First-principles data

amorphous TiO<sub>2</sub> film surface with an areal OH density of 4.1/nm², reaction O-H* + HfCl4 → O-HfCl3* + HCl at a full inhibitor layer of acetic acid (bound by AcOH + OH* → C2H3O2* + H2O; 4.1 per nm²), less one molecule per cell,, 1.46 nm² cell, gas at 10 Pa / transition-state theory on HSE06-D3(BJ)//r²SCAN+rVV10 (remark: not checked against measurements; one patch of a glass that a learned potential made; with estimated vibrations) / log10(net TOF / s⁻¹) at 150 °C, without competing reactions 4.2 / log10(net TOF / s⁻¹) at 250 °C, without competing reactions 4.1 / log10(net TOF / s⁻¹) at 350 °C, without competing reactions 4.1
bare W(110), reaction [S]* + Ru(EtCp)2 → EtCp* + [S]Ru(EtCp)* (Ru(EtCp)2 = bis(ethylcyclopentadienyl)ruthenium) at a full inhibitor layer of butanethiol (bound by BuSH → C4H9* + S* + ½ H2; 2.7 per nm²), 1.48 nm² cell, gas at 10 Pa / transition-state theory on rev-vdW-DF2//r²SCAN+rVV10 (remark: not checked against measurements; a product has no bond to the surface, and might desorb; an unconfirmed saddle; the product can fall back, so it assumes a further step that takes 1 s; the separated products may be too high; with estimated vibrations) / log10(net TOF / s⁻¹) at 150 °C, without competing reactions -30.4 / log10(net TOF / s⁻¹) at 250 °C, without competing reactions -27.5 / log10(net TOF / s⁻¹) at 350 °C, without competing reactions -25.5